DFT results

orthorhombic AuGdSi₂ (space group Immm) was studied in PBE+U, where its a-axis lattice constant equals 4.358 angstrom, its b-axis lattice constant equals 8.509 angstrom and its cell length c equals 16.77 angstrom. Within DFT (PBE), TiVSi4 (space group F222) (at 3 GPa) is found to have a longest center-to-vertex distance in the Ti coordination polyhedron of 2.732 angstrom and a volume change of -1.856 %.